Compound, Space group, Case, Theory, Remark, Result
Cd2ZnTe3, "Cc, monoclinic", -, hybrid DFT (HSE06), -, calculated bandgap 1.67 eV
CoNi2Te2, Ibam, "(010) surface, 15.5 Å film", r2SCAN+rVV10, doubtful: it includes the strain energy of another functional's geometry, γ_surf 0.63 J/m²